## Al6N2P3As in P3m1
HSE results
elastic Debye temperature θD: 532.6 K